Simulation summary

In2GaPAs2 in Pm was studied in PET-OMat-S (machine-learned potential), where its polycrystalline longitudinal sound velocity equals 4.328 km/s, its transverse elastic wave velocity in the polycrystal equals 2.439 km/s and its elastic-constant Debye temperature T_D equals 270.7 K.

Within GGA-PBEsol, Ti5CrN6 in C2/m (remark: not the ground state) is found to have a polycrystalline longitudinal sound velocity of 9.704 km/s, a transverse elastic wave velocity in the polycrystal of 5.711 km/s and an elastic-constant Debye temperature T_D of 901.2 K.

Within r²SCAN, HfVZrCrN4 in Pmm2 is found to have a polycrystalline longitudinal sound velocity of 7.337 km/s, a transverse elastic wave velocity in the polycrystal of 4.396 km/s and an elastic-constant Debye temperature T_D of 659.5 K.

SrCa2Zn5Ga4 in C2 was studied in r²SCAN, where its polycrystalline longitudinal sound velocity equals 4.436 km/s, its transverse elastic wave velocity in the polycrystal equals 2.579 km/s and its elastic-constant Debye temperature T_D equals 317.7 K.

Cs2RbCr3Se6 in Cm was studied in GGA-PBEsol, where its polycrystalline longitudinal sound velocity equals 3.938 km/s, its transverse elastic wave velocity in the polycrystal equals 2.242 km/s and its elastic-constant Debye temperature T_D equals 254.6 K.

Within HSE, Zr3RuLiZn in I4/mmm is found to have a polycrystalline longitudinal sound velocity of 5.294 km/s, a transverse elastic wave velocity in the polycrystal of 2.945 km/s and an elastic-constant Debye temperature T_D of 372.8 K.

Al3GaSb3As in R3m was studied in r²SCAN, where its polycrystalline longitudinal sound velocity equals 4.906 km/s, its transverse elastic wave velocity in the polycrystal equals 2.829 km/s and its elastic-constant Debye temperature T_D equals 309.3 K.

Within GGA-PBEsol, CrMoRu6 in P-6m2 is found to have a polycrystalline longitudinal sound velocity of 6.931 km/s, a transverse elastic wave velocity in the polycrystal of 3.898 km/s and an elastic-constant Debye temperature T_D of 544.4 K.

NaPbIrH6 in F-43m was studied in MACE-MPA-0 (machine-learned potential), where its polycrystalline longitudinal sound velocity equals 3.200 km/s, its transverse elastic wave velocity in the polycrystal equals 1.425 km/s and its elastic-constant Debye temperature T_D equals 210.5 K.

Within GGA-PBEsol, Na3LiH12Si8O24 in P1 (remark: doubtful: the cell isn't fully relaxed) is found to have a polycrystalline longitudinal sound velocity of 5.974 km/s, a transverse elastic wave velocity in the polycrystal of 3.510 km/s and an elastic-constant Debye temperature T_D of 526.2 K.

Within GGA-PBEsol, Yb3AgHg2Ge3 in Amm2 is found to have a polycrystalline longitudinal sound velocity of 3.391 km/s, a transverse elastic wave velocity in the polycrystal of 1.911 km/s and an elastic-constant Debye temperature T_D of 229.6 K.

Within GGA-PBEsol, Rh2CoAl in P3m1 is found to have a polycrystalline longitudinal sound velocity of 6.293 km/s, a transverse elastic wave velocity in the polycrystal of 3.506 km/s and an elastic-constant Debye temperature T_D of 497.7 K.

perovskite Ti3AlC was studied in MACE-MPA-0 (machine-learned potential), where its polycrystalline longitudinal sound velocity equals 8.041 km/s, its transverse elastic wave velocity in the polycrystal equals 4.538 km/s and its elastic-constant Debye temperature T_D equals 618.7 K.

Within MEAM (force field), L12 CrNi3 is found to have a polycrystalline longitudinal sound velocity of 5.869 km/s, a transverse elastic wave velocity in the polycrystal of 3.034 km/s and an elastic-constant Debye temperature T_D of 453.1 K.

In3Al2Ga2P2As5 in Cm was studied in N12, where its polycrystalline longitudinal sound velocity equals 4.973 km/s, its transverse elastic wave velocity in the polycrystal equals 2.827 km/s and its elastic-constant Debye temperature T_D equals 325.1 K.

Within GGA-PBEsol, ordered FeSi0.25Ge0.75 in Im-3m is found to have a polycrystalline longitudinal sound velocity of 6.076 km/s, a transverse elastic wave velocity in the polycrystal of 2.862 km/s and an elastic-constant Debye temperature T_D of 426.1 K.

Within GGA-PBEsol, SrCaSe2S2 in Pnc2 is found to have a polycrystalline longitudinal sound velocity of 4.783 km/s, a transverse elastic wave velocity in the polycrystal of 2.746 km/s and an elastic-constant Debye temperature T_D of 317.6 K.

IrPdNi4Ge4Si2 in I4mm was studied in GGA-PBEsol, where its polycrystalline longitudinal sound velocity equals 5.099 km/s, its transverse elastic wave velocity in the polycrystal equals 2.440 km/s and its elastic-constant Debye temperature T_D equals 342.0 K.

LiNbRhIn in F-43m was studied in r²SCAN, where its polycrystalline longitudinal sound velocity equals 5.377 km/s, its transverse elastic wave velocity in the polycrystal equals 2.887 km/s and its elastic-constant Debye temperature T_D equals 383.2 K.

V2WFe4Ga in Pmmm was studied in r²SCAN (remark: doubtful), where its polycrystalline longitudinal sound velocity equals 5.190 km/s, its transverse elastic wave velocity in the polycrystal equals 2.842 km/s and its elastic-constant Debye temperature T_D equals 401.4 K.